{"formula": "ScPtGaAl", "sg": "C2/m", "xc": "r²SCAN", "single-crystal elastic constant C44 [GPa]": 95.3, "single-crystal elastic constant C55 [GPa]": 72.1, "single-crystal elastic constant C66 [GPa]": 51.1, "single-crystal elastic constant C15 [GPa]": -2.1, "single-crystal elastic constant C25 [GPa]": 6.4, "single-crystal elastic constant C35 [GPa]": 1.8}